Calculated properties

- C7H7NO3S in #2: r2SCAN+rVV10 elastic stiffness C45 3.2 GPa, elastic stiffness C46 2.4 GPa, elastic stiffness C56 2.9 GPa
- ZrMnAs2 in #129: r²SCAN EFG Vzz (Zr) -3.16 ×10²¹ V/m², (Vxx − Vyy)/Vzz at the Zr site 0.00, Zr quadrupolar coupling magnitude 13.5 MHz, highest ν_NQR(Zr) 4.04 MHz, EFG Vzz (Mn) 4.23 ×10²¹ V/m², (Vxx − Vyy)/Vzz at the Mn site 0.00
- LaNi2RuGa4 in R-3m: r²SCAN real permittivity ε′ at 633 nm 0.55, imaginary relative permittivity (2nk) at 633 nm 17
- Mn3Zn in P4/mmm: r²SCAN shear elastic modulus 55.4 GPa, Young's modulus 137 GPa, Poisson's ratio σ 0.24, density 6.59 g/cm^3, bulk modulus 86.3 GPa, universal elastic anisotropy (AU) 2.6
- PbBeGeO4 in #8: r2SCAN shifted to the HSE06 gap refractive index extrapolated to infinite wavelength 1.92, electronic dielectric constant 3.67, 589 nm refractive index 1.96, optical birefringence (λ → ∞) 0.027, optical birefringence at 589 nm 0.034, Abbe number Vd 31
- YSeF in #129: r²SCAN first-order pressure coefficient of the electronic gap -28.3 meV/GPa, calculated volume deformation potential of the band gap aV 2.79 eV, calculated derivative of the smallest direct gap with respect to ln V 2.79 eV, bulk modulus 98.7 GPa
- Y3SbTe2 in #164: r2SCAN+rVV10 interband part of Im ε(ω) at a photon energy of 3 eV 6.7, interband part of Im ε(ω) at a photon energy of 5 eV 8.9
- Y3Pd2Ag in #123: r²SCAN formation energy -0.7 eV atom⁻¹
- TaW4Ir5 in #123: r²SCAN Ta 5d partial density of states at the Fermi level per eV per Ta atom 0.62, W 5d partial density of states at the Fermi level per eV per W atom 0.52, Ir 5d partial density of states at the Fermi level per eV per Ir atom 0.29
- ordered Hf0.5Zr1.5SnN in #156: r²SCAN number of 5p electrons per tin atom in filled states 2.8, centroid of the occupied Sn 5p PDOS (EF = 0) -3.53 eV, number of 2p electrons per nitrogen atom in filled states 4.0, centroid of the occupied N 2p PDOS (EF = 0) -5.63 eV
- MgFeSn4 in #140: r²SCAN DOS(EF) 0.26 per eV per atom
- K3UGe2O8 in #164: r2SCAN+U average atomic basin volume of potassium from Bader analysis 19.2 Å^3, average atomic basin volume of uranium from Bader analysis 15.1 Å^3, average atomic basin volume of germanium from Bader analysis 8.4 Å^3, average atomic basin volume of oxygen from Bader analysis 16.9 Å^3
- AuCrSe4 in #10: r²SCAN effective mass of electrons in the [10−1] direction 0.35 mₑ, electron effective mass along [010] 0.40 mₑ, electron m* at 19° relative to [101] 10 mₑ
- MnCrAsO6 in #102: r2SCAN+U Cr quadrupolar coupling magnitude 2.43 MHz, highest ν_NQR(Cr) 1.29 MHz, EFG Vzz (As) 2.87 ×10²¹ V/m², (Vxx − Vyy)/Vzz at the As site 0.92, As quadrupolar coupling magnitude 21.6 MHz, highest ν_NQR(As) 12.2 MHz
- Fe2TcCl8 in #12: HSE calculated smallest valence-to-conduction band separation at the same k-point 1.69 eV
- LaIn2Bi in #123: r2SCAN+rVV10 D(EF) with spin-orbit interaction 0.50 per eV per atom
- Sc4GeCAs in #107: r²SCAN Sc 3d partial density of states at the Fermi level per eV per Sc atom 1.02, Ge 4s partial density of states at the Fermi level per eV per Ge atom 0.005, Ge 4p partial density of states at the Fermi level per eV per Ge atom 0.064, C 2p partial density of states at the Fermi level per eV per C atom 0.044, As 4s partial density of states at the Fermi level per eV per As atom 0.008, As 4p partial density of states at the Fermi level per eV per As atom 0.056
- Mg2SbO2(AsO4) in #63: r²SCAN hole effective mass along [100] 1.9 mₑ, effective hole mass along the crystallographic c axis 4.2 mₑ, hole effective mass along b 13 mₑ
- Hf4Al11Si in #47: r²SCAN DOS(EF) 0.31 per eV per atom
- La4PtO7 in #12: r²SCAN number of 2p electrons per oxygen atom in filled states 4.8, VBM-referenced center of mass of the occupied O 2p partial DOS -2.72 eV
- Nb6IrGa in #200: r²SCAN number of 4p electrons per gallium atom in filled states 2.3, centroid of the occupied Ga 4p PDOS (EF = 0) -3.00 eV
- Ba2CuZn2 in #12: r²SCAN mean Bader charge on barium atoms 1.09 e, mean Bader charge on copper atoms -0.73 e, mean Bader charge on zinc atoms -0.73 e
- C16H17NO4SZn in P21: r2SCAN with spin–orbit coupling spin-orbit-induced spin splitting in the valence band 0.00 meV, energy separation of the spin-split conduction bands 0.00 meV
- WO(PO4) in C2/c: r2SCAN+U shifted to the HSE06 gap n(589 nm) for E ⊥ bc 2.02, refractive index nb at 589 nm 2.05, refractive index at 589 nm for light polarized along c 2.26